Task: estimate the HSE06 result for the (110) surface of monoclinic AlNbO4 (C2/m) (10.7 Å film).
Answer: calculated direct band gap 5.138 eV